We ran DFT-r2SCAN on Sn₃InO [Pm3̄m] (+1% biaxial strain in the (001) plane) (remark: without LO-TO splitting) and found that its ω_max(Γ) is 76 cm^-1. When Ir₂In₂B [Immm] (at 3 GPa) is calculated with DFT-PBEsol (remark: without LO-TO splitting), the ω_max(Γ) is 641 cm^-1. We ran PET-OMat-S (machine-learned potential) on MoCo [P4/mmm] (+1% biaxial strain in the (001) plane) (remark: without LO-TO splitting) and found that its ω_max(Γ) is 221 cm^-1. When InGa₃PSb₃ [P3m1] (+2% uniaxial strain along [0001]) is calculated with PET-OMat-S (machine-learned potential) (remark: without LO-TO splitting), the ω_max(Γ) is 307 cm^-1.